Computed values

Compound; Case; Theory; Result
Sr-doped tetragonal (P42/nmc) ZrO2 with Sr on 6.25% of cation sites and compensating vacancies on 3.12% of O sites; zero pressure, one Zr30Sr2O62 SQS; r2SCAN+rVV10; "mean Z* of Sr 2.56 e; mean Z* of Zr 5.40 e; mean Z* of O -2.69 e"
polar orthorhombic (Pca21) Hf0.5Zr0.5O2 with Sr on 3.12% of the cation sites and compensating vacancies on 1.56% of the O sites; (001) film at +3% biaxial strain, one quasi-random Zr16Hf15SrO63 cell; r2SCAN+rVV10; "mean Z* of Sr 2.61 e; mean Z* of Hf 5.22 e; mean Z* of Zr 5.29 e; mean Z* of O -2.63 e"